When Ga₂InLuO₆ [P3̄m1, No. 164] is calculated with DFT-r2SCAN, the average volume per atom is 11.7 Å³/atom.
When MoRh [R3̄m, No. 166] is calculated with PET-OMAD-S (machine-learned potential), the average volume per atom is 14.3 Å³/atom.
We ran MEAM (force field) on FeMnNi₂ [Pmmm, No. 47] (+0.8% (001) biaxial strain) (remark: not the ground state) and found that its average volume per atom is 11.7 Å³/atom.
We ran DFT-r2SCAN on Sc2LuAlO6 [P-6m2] (at 3 GPa) and found that its average volume per atom is 11.8 Å³/atom.